First-principles data

| Crystal | Symmetry | Case | Functional | Remark | Result |
|---|---|---|---|---|---|
| ordered GaP0.25As0.75 | P3m1, No. 156 | pressure: 1.5 GPa | TASK | - | directionally averaged hole effective mass (harmonic mean) 0.206 m_0 |
| Rb2Mg8YLuSb8 | C2/m | -1% biaxial strain in the (001) plane | revPBE | doubtful: the gap is so narrow that the bands may be inverted | directionally averaged hole effective mass (harmonic mean) 0.192 m_0 |
| NaLiI6O16 | P-4 | +1.6% biaxial strain in the (100) plane | LDA | doubtful: the cells may differ in a second way, such as a distortion that only some of them made, so their differences needn't come from the stated change | directionally averaged hole effective mass (harmonic mean) 4.667 m_0 |
| CsTlF2 | P4/mmm, No. 123 | - | PBEsol | - | directionally averaged hole effective mass (harmonic mean) 0.698 m_0 |
| ordered Ge1.5Si1.5N4 | Pm, No. 6 | biaxial ε_∥ = -1.5%, (001) plane | LDA | - | directionally averaged hole effective mass (harmonic mean) 1.243 m_0 |
| wurtzite-derived zinc silicon nitride | - | +1% biaxial strain in (001), no Poisson relaxation | PBEsol | - | directionally averaged hole effective mass (harmonic mean) 1.143 m_0; strain-induced change in total energy 2.769 meV/atom; direction-averaged in-plane stress σ_ip (positive for tension) 4.885 GPa |
| Ca3WO6 | P21/c | -0.8% biaxial strain in the (001) plane | PBE | doubtful | directionally averaged hole effective mass (harmonic mean) 4.614 m_0 |
| Mg2NF | P-3m1, No. 164 | - | LDA | doubtful: the gap is so narrow that the bands may be inverted | directionally averaged hole effective mass (harmonic mean) 0.285 m_0 |